First-principles data

r2SCAN gives Rh6PdPt (C2/m) a DOS(EF) of 1.38 per eV per atom.
r2SCAN gives Li2Ca2Ta3O10 (I4/mmm) a modulus of the calcium nuclear quadrupole coupling e²Qq/h of 0.469 MHz and a highest Ca NQR frequency of 0.100 MHz.
r²SCAN+rVV10 predicts that C12H10CoKN10 (C2/c) has a modulus of the cobalt nuclear quadrupole coupling e²Qq/h of 3.99 MHz and a highest Co NQR frequency of 0.798 MHz.
r²SCAN+rVV10 predicts that MgGeBr4 (R-3m) has a conduction-band effective mass of 0.43 m_e.
r²SCAN+U gives Mg2Cr2O7 (P-1) a density-of-states mass of conduction electrons of 2.5 m_e, an electron effective density of states (Nc) at 300 K of 9.8e+19 per cm³, a splitting between the lowest CB and the next like-spin CB of 0.11 eV, an energy distance to the bottom of the conduction band of opposite spin of 0.16 eV, a hole effective mass mh* of 11 m_e and a mh* (DOS) of 7.8 m_e.
r²SCAN+U+rVV10 shifted to the HSE06 gap predicts that TlAgMnCl6 (P312) has an ordinary refractive index at 589 nm of 2.64 and a refractive index nc at 589 nm of 3.03.
r²SCAN+rVV10 shifted to the HSE06 gap gives C14H11ClN2OS (P-1) a direct absorption onset at α = 1 μm⁻¹ of 3.61 eV, a calculated absorption onset relative to the band gap of 0.23 eV, a direct absorption onset at α = 10 μm⁻¹ of 4.05 eV, an α_direct at λ = 589 nm of 0.00 per μm and a maximum theoretical PV efficiency for a 0.5-micrometer-thick absorber (direct absorption only) of 0.9 %.
r²SCAN+rVV10 predicts that Pb9(ClO4)2F16 (R-3) has a hull distance of 43 meV/atom, a cohesive energy per atom of 3.82 eV atom⁻¹, a theoretical density of 6.90 g/cc and a formation enthalpy with spin-orbit coupling of -1.796 eV atom⁻¹.